{"compound": "triclinic C10H34N4Rb2O22P4", "space_group": "P-1", "method": "rVV10", "bulk modulus B [GPa]": 22}